With GGA-PBEsol, we obtain for K interstitial migration in zircon-type O$_4$SiZr (path: the lowest for long-range travel along one line, charge +1) (remark: not checked against measurements) a lowest principal value of the elastic dipole difference, saddle point minus orientation-averaged ground state (positive = expansive) of -2.2 eV, a middle principal value of the elastic dipole difference between the transition state and the orientational average of the ground state, positive for expansion of 0.9 eV and a maximum eigenvalue of the elastic dipole difference P$_{saddle}$ − ⟨P$_{gs}$⟩, with ⟨ ⟩ the average over orientations (positive = expansive) of 3.8 eV. With GGA-PBEsol, we obtain for Au interstitial migration in α-Al$_2$O$_3$ (R-3c, no. 167) (path: the lowest for long-range travel, charge +1) (remark: not checked against measurements) a lowest principal value of the elastic dipole difference, saddle point minus orientation-averaged ground state (positive = expansive) of -9.2 eV, a middle principal value of the elastic dipole difference between the transition state and the orientational average of the ground state, positive for expansion of -1.5 eV and a maximum eigenvalue of the elastic dipole difference P$_{saddle}$ − ⟨P$_{gs}$⟩, with ⟨ ⟩ the average over orientations (positive = expansive) of 10.7 eV. Calculations on Au interstitial migration in hafnon (HfO$_4$Si) (path: the lowest for long-range travel along one line, charge -1) with r²SCAN (remark: a rival form or path lies close; not checked against measurements) yield a lowest principal value of the elastic dipole difference, saddle point minus orientation-averaged ground state (positive = expansive) of -4.2 eV, a middle principal value of the elastic dipole difference between the transition state and the orientational average of the ground state, positive for expansion of 0.0 eV and a maximum eigenvalue of the elastic dipole difference P$_{saddle}$ − ⟨P$_{gs}$⟩, with ⟨ ⟩ the average over orientations (positive = expansive) of 6.2 eV. Calculations on $\mathrm{Va_{W}}$-mediated $\mathrm{Ga_{W}}$ diffusion in W (Im-3m, no. 229) (path: the lowest for long-range travel) with r²SCAN (remark: the same calculation in PBEsol missed its lab check) yield a lowest principal value of the elastic dipole difference, saddle point minus orientation-averaged ground state (positive = expansive) of -5.1 eV, a middle principal value of the elastic dipole difference between the transition state and the orientational average of the ground state, positive for expansion of 3.3 eV and a maximum eigenvalue of the elastic dipole difference P$_{saddle}$ − ⟨P$_{gs}$⟩, with ⟨ ⟩ the average over orientations (positive = expansive) of 3.8 eV. Calculations on In interstitial migration in cubic O$_3$Sc$_2$ (Ia-3, no. 206) (path: the lowest for long-range travel, charge +1) with r²SCAN (remark: a rival form or path lies close; not checked against measurements) yield a lowest principal value of the elastic dipole difference, saddle point minus orientation-averaged ground state (positive = expansive) of 7.2 eV, a middle principal value of the elastic dipole difference between the transition state and the orientational average of the ground state, positive for expansion of 10.2 eV and a maximum eigenvalue of the elastic dipole difference P$_{saddle}$ − ⟨P$_{gs}$⟩, with ⟨ ⟩ the average over orientations (positive = expansive) of 14.3 eV. Calculations on Mn interstitial migration in cubic AsB (F-43m, no. 216) (path: the lowest for long-range travel, charge +1) with r²SCAN (remark: not checked against measurements) yield a lowest principal value of the elastic dipole difference, saddle point minus orientation-averaged ground state (positive = expansive) of -3.3 eV, a middle principal value of the elastic dipole difference between the transition state and the orientational average of the ground state, positive for expansion of 3.8 eV and a maximum eigenvalue of the elastic dipole difference P$_{saddle}$ − ⟨P$_{gs}$⟩, with ⟨ ⟩ the average over orientations (positive = expansive) of 14.6 eV. Calculations on Sb migration by the vacancy mechanism in C (Fd-3m) (path: the lowest for long-range travel, on C's site, paired with a vacancy of C, charge -1) with GGA-PBEsol (remark: depends on the cell's size; the same calculation in r2SCAN missed its lab check) yield a lowest principal value of the elastic dipole difference, saddle point minus orientation-averaged ground state (positive = expansive) of -26.7 eV, a middle principal value of the elastic dipole difference between the transition state and the orientational average of the ground state, positive for expansion of 28.5 eV and a maximum eigenvalue of the elastic dipole difference P$_{saddle}$ − ⟨P$_{gs}$⟩, with ⟨ ⟩ the average over orientations (positive = expansive) of 47.3 eV. With GGA-PBEsol, we obtain for $\mathrm{Va_{Pt}}$-mediated $\mathrm{In_{Pt}}$ diffusion in face-centered cubic Pt (path: the lowest for long-range travel) (remark: this method missed its lab check) a lowest principal value of the elastic dipole difference, saddle point minus orientation-averaged ground state (positive = expansive) of -1.4 eV, a middle principal value of the elastic dipole difference between the transition state and the orientational average of the ground state, positive for expansion of 3.2 eV and a maximum eigenvalue of the elastic dipole difference P$_{saddle}$ − ⟨P$_{gs}$⟩, with ⟨ ⟩ the average over orientations (positive = expansive) of 11.5 eV. With HSE, we obtain for $\mathrm{Va_{B}}$-mediated $\mathrm{Sn_{B}}$ diffusion in c-BN (path: the lowest for long-range travel, charge -2) (remark: not checked against measurements) a lowest principal value of the elastic dipole difference, saddle point minus orientation-averaged ground state (positive = expansive) of -9.6 eV, a middle principal value of the elastic dipole difference between the transition state and the orientational average of the ground state, positive for expansion of -1.2 eV and a maximum eigenvalue of the elastic dipole difference P$_{saddle}$ − ⟨P$_{gs}$⟩, with ⟨ ⟩ the average over orientations (positive = expansive) of 19.7 eV. With r²SCAN, we obtain for P interstitial migration in cuprite Cu$_2$O (path: the lowest for long-range travel, charge +1) (remark: a rival form or path lies close; not checked against measurements) a lowest principal value of the elastic dipole difference, saddle point minus orientation-averaged ground state (positive = expansive) of -7.2 eV, a middle principal value of the elastic dipole difference between the transition state and the orientational average of the ground state, positive for expansion of -5.5 eV and a maximum eigenvalue of the elastic dipole difference P$_{saddle}$ − ⟨P$_{gs}$⟩, with ⟨ ⟩ the average over orientations (positive = expansive) of -2.9 eV. Calculations on V migration by the interstitial mechanism in alpha-quartz GeO2 (P3121) (path: the lowest for long-range travel along one line, charge +2) with r²SCAN (remark: a rival form or path lies close; the supercell may bias an open shell's anisotropy; not checked against measurements) yield a lowest principal value of the elastic dipole difference, saddle point minus orientation-averaged ground state (positive = expansive) of -4.1 eV, a middle principal value of the elastic dipole difference between the transition state and the orientational average of the ground state, positive for expansion of -0.4 eV and a maximum eigenvalue of the elastic dipole difference P$_{saddle}$ − ⟨P$_{gs}$⟩, with ⟨ ⟩ the average over orientations (positive = expansive) of 2.6 eV.